## RhCuMo2 in #123
BEEF-vdW results
formation enthalpy: 0.09 eV/atom

## SnOsMn2 in #216, constrained to the Mn2FeSn lattice
LDA results
density of states N(E) averaged over approximately E_F ± 0.2 eV: 0.421 states/eV per atom
mean Fermi velocity ⟨v_F⟩: 2.796 10⁵ m/s
spin polarisation near the Fermi level: 56.73 %
maximum spin magnetic moment on a single atom: 2.364 μB